First-principles data

Cs$_7$I$_3$O$_2$ (Cmmm) by r²SCAN → electron-phonon coupling λ with 0.1 electrons per atom in r2SCAN 0.30, logarithmic mean energy of the phonons that couple with 0.1 electrons per atom in r2SCAN 5.2 meV, superconducting temperature by anisotropic theory with 0.1 electrons per atom in r2SCAN 0.0 K, superconducting temperature with 0.1 electrons per atom in r2SCAN 0.0 K
ordered Hg$_{0.5}$Zn$_{0.5}$Se (Pna2$_1$), temperature: 300 by Boltzmann equation in r²SCAN → mean lattice thermal conductivity at 300 K by the Boltzmann equation in r2SCAN 0.80 W/(m K), lattice thermal conductivity in its worst direction at 300 K by the Boltzmann equation in r2SCAN 0.75 W/(m K), ratio of the best direction's lattice thermal conductivity to the worst's at 300 K by the Boltzmann equation in r2SCAN 1.15, mean width of the phonons, as a share of their frequency, at 300 K by the Boltzmann equation in r2SCAN 5.20 %, share of the lattice thermal conductivity that is tunnelling between modes at 300 K by the Boltzmann equation in r2SCAN 14.00 %
D019 Ni$_3$Zr (P6$_3$/mmc), (0001) slab, spin-unpolarized by r²SCAN → work function 4.60 eV
Cl$_4$Ga$_2$O (P$\bar{1}$), (010) slab by r²SCAN+rVV10 → ionization potential 8.16 eV
CsRbHfO₃ (cesium rubidium hafnium oxide) (No. 62) by HSE06 → calculated least direct gap 5.26 eV, calculated band gap with spin-orbit coupling 5.25 eV
IrSi$_2$ (P4/mmm) by r²SCAN+rVV10 → net magnetic moment 0.15 μB per atom
AsSScSe$_2$ (P6$_3$/m), carriers: electrons by HSE06 → electron mass in HSE06, in the lightest direction 0.20 mₑ, electron mass in HSE06, in the heaviest direction 5.37 mₑ, assured density-of-states mass of the electrons in HSE06 1.88 mₑ, complexity factor of the electrons in HSE06 6.3, assured complexity factor of the electrons in HSE06 6.3, least vertical distance from the electrons' band to the next, near its edge, in HSE06 0.01 eV
Sb$_2$SnTe$_4$ (P6$_3$mc), temperature: 600, bands: hse06, carriers: holes, doping: 19 by AMSET without the carriers' screening of phonons (r²SCAN's bands fitted to HSE06's, with spin-orbit coupling) → mobility of holes at 600 K by AMSET 111 cm²/(V s), mobility of holes at 600 K by AMSET along the second-best axis 135 cm²/(V s), share of polar phonons in the pure crystal's scattering of holes at 600 K 91 %, rate at which polar phonons scatter holes in the pure crystal at 600 K 53.1 per ps, mobility with 10¹⁹ holes per cm³ at 600 K by AMSET 90 cm²/(V s), conductivity with 10¹⁹ holes per cm³ at 600 K by AMSET 146 S/cm